Crystal, Case, Functional, Remark, "ΔE_B(Zn 1s, initial state) with respect to the pristine-film Zn average [eV]", "Initial-state contribution to the Zn 1s binding energy shift, referenced to the same atom with no defect present [eV]"
low-density amorphous InGaZnO4 (5.24 g/cm³), "Zn atom (with a share of the trapped electrons; neighbours O at 1.92, 1.95 and 2.41 Å; nearest metal Ga at 2.57 Å; 1.67 Å from the defect) at an O vacancy (charge 0; the missing O was bonded to 1 In, 2 Ga and 1 Zn; nearest metals Zn at 1.7 Å, Ga at 1.8 Å, Ga at 1.9 Å, In at 2.5 Å and Zn at 3.7 Å)", r2SCAN, not checked against measurements; a learned potential made the glass; with the core hole its sign may differ, 0.77, 0.50